Task: estimate the PBEsol result for Rb2NiCl5 [I4mm].
Answer: lowest optical phonon at the zone centre (negative if imaginary) 42.48 cm⁻¹

Task: estimate the r2SCAN result for pyrite-type GeN2 (under biaxial strain of +0.5% in the (001) plane).
Answer: hole mass (harmonic mean over directions) 0.491 m_e, energy relative to the unstrained cell 0.693 meV/atom and mean in-plane stress, positive in tension 3.030 GPa

Task: estimate the PBEsol result for WCu5 [P-62m].
Answer: density of states within about 0.2 eV of the Fermi level 0.404 states/eV per atom

Task: estimate the WC result for PdCu4Ag [F-43m].
Answer: density of states within about 0.2 eV of the Fermi level 0.408 states/eV per atom

Q: What does MACE-MPA-0 (machine-learned potential) give for MoRuCo [Amm2] (under biaxial strain of -1% in the (001) plane)?
A: The energy relative to the unstrained cell is 3.941 meV/atom and the mean in-plane stress, positive in tension is -4.794 GPa.

Q: What does PBEsol give for HfZrTi6N8 [Fmmm]?
A: The density of states within about 0.4 eV of the Fermi level is 0.394 states/eV per atom.

Task: estimate the PBEsol result for La2Cu2O5 [P42/m].
Answer: density of states within about 0.4 eV of the Fermi level 0.376 states/eV per atom

Q: What does HSE06 give for cinnabar CdTe [P3121] (remark: doubtful)?
A: The theoretical smallest direct gap is 0.924 eV and the median energy of the optical transitions is 4.066 eV.
In experiments on CdTe (F-43m), the band gap is 1.47 eV (direct).

Q: What does PBEsol give for Sr2PtZn [R3m]?
A: The volume is 32.0 Å³ per atom.

Task: estimate the PBEsol result for Cu2HgSiS4 [I-42m].
Answer: theoretical smallest direct gap 0.501 eV

Q: What does PBEsol give for Hf5TaVC3 [P3m1] (P = 4.5 GPa)?
A: The magnetic moment is 0.09 μB per atom.

Q: What does SevenNet-0 (machine-learned potential) give for moganite (SiO2) (+3% strain applied along the [100] axis)?
A: The energy relative to the unstrained cell is 2.257 meV/atom and the uniaxial stress, positive in tension is 2.383 GPa.

Q: What does r2SCAN give for Zr2Zn3Al3 [Pmmm] (+1.5% biaxial strain in the (100) plane)?
A: The lattice constant a is 4.015 Å, the lattice constant b is 4.138 Å, the lattice constant c is 8.165 Å, the density is 5.625 g/cm³, the mean distance to the nearest neighbour is 2.857 Å and the shortest distance from Zn to its first shell of neighbours is 2.850 Å.

Task: estimate the r2SCAN result for naquite (FeSi) (under biaxial strain of -3% in the (110) plane).
Answer: onset of strong absorption (10 per μm) 0.809 eV, reflectance at 589 nm 48.27 %, refractive index at 589 nm 4.329, extinction coefficient at 589 nm 2.253, refractive index at 193 nm 2.958 and extinction coefficient at 193 nm 2.144

Task: estimate the LDA result for CoCuAs [P4/nmm].
Answer: density of states within about 0.2 eV of the Fermi level 0.830 states/eV per atom, spin polarisation near the Fermi level 8.78 % and largest spin moment on one atom 0.195 μB

Q: What does PET-OMAD-S (machine-learned potential) give for MoZrW2C4 [P2/m]?
A: The lowest optical phonon at the zone centre (negative if imaginary) is -166.7 cm⁻¹.